Calculated properties

reaction MoOF4(g) + 3/16 chd(g) → Mo(s) + 1/8 CF4(g) + CF2O(g) + 3/2 HF(g), chd: 1,3-cyclohexadiene by rev-vdW-DF2 (remark: this method missed its lab check, putting depositions too far uphill) → reaction energy from total electronic energies 3.10 eV, thermodynamic driving force as ΔG of reaction at 200 °C, each gas at 1 bar 2.14 eV, thermodynamic driving force as ΔG of reaction at 300 °C, each gas at 1 bar 1.94 eV, thermodynamic driving force as ΔG of reaction at 400 °C, each gas at 1 bar 1.75 eV
reaction Rh(C2H4)2(acac)(g) + 7 NH3(g) → Rh(s) + 7 HCN(g) + 2 CO(g) + 29/2 H2(g), acac: acetylacetonate by RPBE//rev-vdW-DF2 (remark: this method missed its lab check, putting depositions too far uphill) → reaction energy from total electronic energies 16.57 eV, thermodynamic driving force as ΔG of reaction at 200 °C, each gas at 1 bar 3.31 eV, thermodynamic driving force as ΔG of reaction at 300 °C, each gas at 1 bar 1.25 eV, thermodynamic driving force as ΔG of reaction at 400 °C, each gas at 1 bar -0.85 eV
reaction WOF4(g) + H2(g) + 4/3 NH3(g) → W(s) + 2/3 N2(g) + H2O(g) + 4 HF(g) by optB88-vdW//rev-vdW-DF2 (remark: this method missed its lab check, putting depositions too far uphill) → reaction energy from total electronic energies 3.54 eV, thermodynamic driving force as ΔG of reaction at 200 °C, each gas at 1 bar 1.99 eV, thermodynamic driving force as ΔG of reaction at 300 °C, each gas at 1 bar 1.66 eV, thermodynamic driving force as ΔG of reaction at 400 °C, each gas at 1 bar 1.33 eV
the reaction Co(iPr-amd)2(g) + Si2H6(g) → Co(s) + 2 SiH3N(C(CH3)(NCH(CH3)2))(CH(CH3)2)(g), iPr-amd: N,N'-diisopropylacetamidinate by optB88-vdW//rev-vdW-DF2 (remark: this method missed its lab check, putting depositions too far uphill) → reaction energy from total electronic energies -2.28 eV, thermodynamic driving force as ΔG of reaction at 200 °C, each gas at 1 bar -2.25 eV, thermodynamic driving force as ΔG of reaction at 300 °C, each gas at 1 bar -2.26 eV, thermodynamic driving force as ΔG of reaction at 400 °C, each gas at 1 bar -2.26 eV
the reaction 1/2 Al(CH3CH(CH2)CH3)3(g) + IrCl(CO)3(g) → Ir(s) + 1/2 Al(CH3CH(CH2)CH3)Cl2(g) + CH3C(CH2)CH3(g) + 3 CO(g) + 1/2 H2(g) by r²SCAN+rVV10//rev-vdW-DF2 (remark: this method missed its lab check, putting depositions too far uphill) → reaction energy from total electronic energies 1.66 eV, thermodynamic driving force as ΔG of reaction at 200 °C, each gas at 1 bar -1.01 eV, thermodynamic driving force as ΔG of reaction at 300 °C, each gas at 1 bar -1.50 eV, thermodynamic driving force as ΔG of reaction at 400 °C, each gas at 1 bar -1.99 eV
reaction Ni(CH2CHCH2)Cp(g) + 8 NH3(g) → Ni(s) + 8 HCN(g) + 13 H2(g) by r²SCAN+rVV10//rev-vdW-DF2 (remark: this method missed its lab check, putting depositions too far uphill) → reaction energy from total electronic energies 17.78 eV, thermodynamic driving force as ΔG of reaction at 200 °C, each gas at 1 bar 7.26 eV, thermodynamic driving force as ΔG of reaction at 300 °C, each gas at 1 bar 5.68 eV, thermodynamic driving force as ΔG of reaction at 400 °C, each gas at 1 bar 4.07 eV